formula; case; functional; remark; result
Y(OH)F(H2O)–OY(OH)2(H2O) + H2O (aqueous Y–O cleavage, Y2O3 cluster model); 3 extra explicit H2O, pure water, hydrolysis reaction; ωB97M-V/C-PCM//B3LYP-D4; "this method missed its lab check; the change with temperature is unreliable; the metal has fewer neighbors than in many solids, so may react far more easily than its film; the metal may hold too few waters; ωB97M-V's barriers on metals are below measured ones; forms with a further bridge, which can be much lower, were left out"; "log₁₀(k_TST/s⁻¹) per bond (pure H₂O, 80 °C) 5.4; log₁₀(k_TST/s⁻¹) per bond (pure H₂O, 160 °C) 6.5"
Si-O bond breaking by F⁻(aq) in SiO2 modeled as a SiF3-OSiH3 cluster; with 3 extra explicit water molecules and 1 M etchant, via an associative route; LC-ωPBE-D3(BJ)/SMD//B3LYP-D4; "this method missed its lab check; the change with temperature is unreliable"; log10(k_Eyring/s⁻¹) per bond at 80 °C with 1 mol/L etchant 6.8
the aqueous cleavage of the Si-C bond of Si(OSiH3)(OH)2-CH3 (a cluster model of a low-k organosilicate) by water (helped by ethylenediamine); 3 further explicit waters, etchant at 1 mol/L, associative path; PBE0-D3(BJ)/SMD//B3LYP-D4; "this method missed its lab check; the change with temperature is unreliable"; log10(k_Eyring/s⁻¹) per bond at 80 °C with 1 mol/L etchant -10.2
aqueous-phase Ge–H bond breaking induced by OH⁻ in the Ge(GeH3)(SiH3)2–H cluster representing SiGe; 3 extra explicit H2O, [etchant] = 1 M, direct route, no adduct; ωB97M-V/C-PCM//B3LYP-D4; "this method missed its lab check; the change with temperature is unreliable; ωB97M-V's barriers for Ge and SiGe are far above those from measured etch rates"; log10(k_Eyring/s⁻¹) per bond at 80 °C with 1 mol/L etchant -9.6
OH⁻-mediated aqueous cleavage, with N(CH3)4⁺, of the Si-Si bond of SiHF-Si on a cage edge, in a ten-atom silicon cluster model capped with H mimicking a (100) face; 1 M pre-complexed etchant, +3 explicit H2O, associative route; r2SCAN-D4/SMD//B3LYP-D4; "this method missed its lab check; the change with temperature is unreliable; rough, as its top isn't a saddle"; log10 of the pseudo-first-order Eyring rate constant per bond in s⁻¹ at 80 °C and 1 mol/L preassociated etchant 7.2
the aqueous cleavage of the Si-O bond of Si(OH)3-OTi(OH)3 (a cluster model of a silicate of Ti) by H3PO4; 3 further explicit waters, etchant at 1 mol/L, associative path; PBE0-D3(BJ)/SMD//B3LYP-D4; "this method missed its lab check; the change with temperature is unreliable; the metal has fewer neighbors than in many solids, so may react far more easily than its film; the metal may hold too few waters; forms with a further bridge, which can be much lower, were left out"; "log10(k_Eyring/s⁻¹) per bond at 80 °C with 1 mol/L etchant 3.3; log10(k_Eyring/s⁻¹) per bond at 160 °C with 1 mol/L etchant 3.1"
aqueous H2O2–NH3 oxidation of the Ge–H bond of Ge(SiH3)3–H as a molecular model of SiGe; 3 extra explicit H2O, preassociated etchant at 1 mol/L, concerted oxidation; LC-ωPBE-D3(BJ)/SMD//B3LYP-D4; "this method missed its lab check; the change with temperature is unreliable; B3LYP-D4 and ωB97M-V disagree, so the saddle may be misplaced; ωB97M-V's barriers for Ge and SiGe are far above those from measured etch rates"; log10 of the pseudo-first-order Eyring rate constant per bond in s⁻¹ at 80 °C and 1 mol/L preassociated etchant -14.0
oxidation of the Ga–P bond in the GaP cluster model Ga(OH)2(H2O)-PH2 by H2O2 in aqueous solution; with 4 extra water molecules treated explicitly, 1 mol L⁻¹ etchant, oxidation via a multistep mechanism; r2SCAN-D4/SMD//B3LYP-D4; "this method missed its lab check; the change with temperature is unreliable; the metal has fewer neighbors than in many solids, so may react far more easily than its film; the metal may hold too few waters; ωB97M-V's barriers on metals are below measured ones"; log10(k_Eyring/s⁻¹) per bond at 80 °C with 1 mol/L etchant 4.1
the aqueous cleavage of the Si-Cl bond of Si(SiH3)3-Cl (a cluster model of silicon after a halogen's etch) by acid hydrolysis with H3O⁺; 1 further explicit water, etchant at 1 mol/L, direct path with no adduct; PBE0-D3(BJ)/SMD//B3LYP-D4; "this method missed its lab check; the change with temperature is unreliable; rough, as its top isn't a saddle; with so few waters the barrier may be far off"; "log10(k_Eyring/s⁻¹) per bond at 80 °C with 1 mol/L etchant -6.1; log10(k_Eyring/s⁻¹) per bond at 160 °C with 1 mol/L etchant -4.0"
aqueous cleavage of the B-O bond of BF2-OSi(OH)3 (a cluster model of borosilicate glass) by HO2⁻ (keeping its O-O bond); with 3 extra explicit water molecules and 1 M etchant, via an associative route; PBE0-D3(BJ)/SMD//B3LYP-D4; "this method missed its lab check; the change with temperature is unreliable; rough, as its top isn't a saddle"; log10(k_Eyring/s⁻¹) per bond at 80 °C with 1 mol/L etchant -2.9
aqueous H2O2–HF oxidation of the Ge–H bond of GeH(SiH3)2–H as a molecular model of SiGe; 3 extra explicit H2O, preassociated etchant at 1 mol/L, concerted oxidation; PBE0-D3(BJ)/SMD//B3LYP-D4; "this method missed its lab check; the change with temperature is unreliable; B3LYP-D4 and ωB97M-V disagree, so the saddle may be misplaced; ωB97M-V's barriers for Ge and SiGe are far above those from measured etch rates"; log10 of the pseudo-first-order Eyring rate constant per bond in s⁻¹ at 80 °C and 1 mol/L preassociated etchant -5.8
the aqueous cleavage of the Hf-N bond of Hf(OH)3-NHHf(OH)3 (a cluster model of the oxidised surface of a nitride of Hf) by HF2⁻; 3 further explicit waters, etchant at 1 mol/L, a path on which the metal first binds the new group; LC-ωPBE-D3(BJ)/SMD//B3LYP-D4; "this method missed its lab check; the change with temperature is unreliable; rough, as its top isn't a saddle; the metal has fewer neighbors than in many solids, so may react far more easily than its film; the metal may hold too few waters; ωB97M-V's barriers on metals are below measured ones; forms with a further bridge, which can be much lower, were left out"; log10(k_Eyring/s⁻¹) per bond at 80 °C with 1 mol/L etchant 2.5
H2PO4⁻ attack on a Si(CH3)2(NH2)-NHSiH3 cluster representing SiCN with Si–N bond rupture in aqueous medium; with 3 extra explicit water molecules and 1 M etchant, via an associative route; r2SCAN-D4/SMD//B3LYP-D4; "this method missed its lab check; the change with temperature is unreliable; ωB97M-V's Si-N barriers are far below those from measured etch rates"; "log10(k_Eyring/s⁻¹) per bond at 80 °C with 1 mol/L etchant 5.5; log10(k_Eyring/s⁻¹) per bond at 160 °C with 1 mol/L etchant 5.1"
Si-H bond of Si(SiH3)2F-H, a model cluster for silicon, oxidized by aqueous H2O2 in the presence of NH3; multi-step oxidation pathway, 3 extra explicit waters, 1 mol L⁻¹ pre-associated etchant; LC-ωPBE-D3(BJ)/SMD//B3LYP-D4; "this method missed its lab check; the change with temperature is unreliable"; log10 of the pseudo-first-order Eyring rate constant per bond in s⁻¹ at 80 °C and 1 mol/L preassociated etchant -1.6
the aqueous oxidation of the Si-Si bond of SiHF2-SiH3 (a cluster model of silicon) by H2O2 with HCl; 3 further explicit waters, etchant at 1 mol/L, its parts already together, multistep oxidation; ωB97M-V/C-PCM//B3LYP-D4; "this method missed its lab check; the change with temperature is unreliable"; log10 of the pseudo-first-order Eyring rate constant per bond in s⁻¹ at 80 °C and 1 mol/L preassociated etchant -1.7
reaction of aqueous HF2⁻ with SiH(SiH3)2-Cl (a cluster model of Si after halogen etching) that breaks the Si-Cl bond; with 3 extra explicit water molecules and 1 M etchant, via an associative route; LC-ωPBE-D3(BJ)/SMD//B3LYP-D4; "this method missed its lab check; the change with temperature is unreliable; rough, as its top isn't a saddle"; log10(k_Eyring/s⁻¹) per bond at 80 °C with 1 mol/L etchant 6.9
silicon–silicon bond cleavage of SiH3–SiH3 by F⁻ in water, modelling silicon; cluster-continuum, 1 added explicit waters, etchant at 1 M, addition–elimination via an adduct; DLPNO-CCSD(T)/CBS//B3LYP-D4 plus ωB97M-V/SMD solvation; "this method missed its lab check; the change with temperature is unreliable; rough, as its top isn't a saddle; with so few waters the barrier may be far off"; log10(k_Eyring/s⁻¹) per bond at 80 °C with 1 mol/L etchant 4.4
Ge-Ge bond scission of the native-oxide-covered Ge model cluster Ge(OGeH3)(GeH3)2-GeH3 by OH⁻ in water; 3 extra explicit H2O, [etchant] = 1 M, direct route, no adduct; ωB97M-V/C-PCM//B3LYP-D4; "this method missed its lab check; the change with temperature is unreliable; ωB97M-V's barriers for Ge and SiGe are far above those from measured etch rates"; log10(k_Eyring/s⁻¹) per bond at 80 °C with 1 mol/L etchant 0.0
wet-etch step in which H3PO4 in water breaks the Al-P bond of the AlP cluster model AlCl2(H2O)-PH2; 3 additional explicit H₂O, etchant at 1 mol L⁻¹, path starting with binding of the new group at the metal center; PBE0-D3(BJ)/SMD//B3LYP-D4; "this method missed its lab check; the change with temperature is unreliable; the vibrations don't confirm a saddle; the metal has fewer neighbors than in many solids, so may react far more easily than its film; the metal may hold too few waters; ωB97M-V's barriers on metals are below measured ones"; "log10(k_Eyring/s⁻¹) per bond at 80 °C with 1 mol/L etchant 7.1; log10(k_Eyring/s⁻¹) per bond at 160 °C with 1 mol/L etchant 8.1"
the aqueous oxidation of the Si-Si bond of SiF3-Si(SiH3)(GeH3)2 (a cluster model of SiGe) by HO2⁻; 3 further explicit waters, etchant at 1 mol/L, multistep oxidation; r2SCAN-D4/SMD//B3LYP-D4; "this method missed its lab check; the change with temperature is unreliable"; log10(k_Eyring/s⁻¹) per bond at 80 °C with 1 mol/L etchant 7.8
wet-etch step in which HF in water breaks the Si-Ge bond of the SiGe cluster model Si(GeH3)(OH)2-GeH3; cluster-continuum, 1 added explicit waters, etchant at 1 M, addition–elimination via an adduct; PBE0-D3(BJ)/SMD//B3LYP-D4; "this method missed its lab check; the change with temperature is unreliable; ωB97M-V's barriers for Ge and SiGe are far above those from measured etch rates"; log10(k_Eyring/s⁻¹) per bond at 80 °C with 1 mol/L etchant -0.8
aqueous cleavage of the Si-H bond of Si(OSiH3)(SiH3)2-H (a cluster model of silicon's native oxide) by acid hydrolysis with H3O⁺; 3 extra explicit H2O, [etchant] = 1 M, direct route, no adduct; DLPNO-CCSD(T)/CBS//B3LYP-D4 plus ωB97M-V/SMD solvation; "this method missed its lab check; the change with temperature is unreliable; a structure keeps a stray imaginary mode; probably too high, as the hydronium must stay beside the bond"; "log10(k_Eyring/s⁻¹) per bond at 80 °C with 1 mol/L etchant -9.6; log10(k_Eyring/s⁻¹) per bond at 160 °C with 1 mol/L etchant -7.3"
etch reaction in which HBr in water breaks the Zn-O bond of Zn(OH)(H2O)2-OZn(OH)(H2O)2 (a cluster mimicking IGZO, ITO or another oxide of In, Ga, Zn or Sn); 3 extra explicit H2O, [preassociated etchant] = 1 M, via initial coordination of the entering group to the metal; r2SCAN-D4/SMD//B3LYP-D4; "this method missed its lab check; the change with temperature is unreliable; the metal has fewer neighbors than in many solids, so may react far more easily than its film; the metal may hold too few waters; ωB97M-V's barriers on metals are below measured ones; forms with a further bridge, which can be much lower, were left out"; log10 of the pseudo-first-order Eyring rate constant per bond in s⁻¹ at 80 °C and 1 mol/L preassociated etchant 6.3
reaction of HF with H3O⁺ in water that breaks the Si-O bond of Si(OH)3-OSi(CH3)3 (cluster model of a silylated oxide or low-k film); 1 M pre-complexed etchant, +3 explicit H2O, associative route; ωB97M-V/C-PCM//B3LYP-D4; "this method missed its lab check; the change with temperature is unreliable"; log10 of the pseudo-first-order Eyring rate constant per bond in s⁻¹ at 80 °C and 1 mol/L preassociated etchant -0.1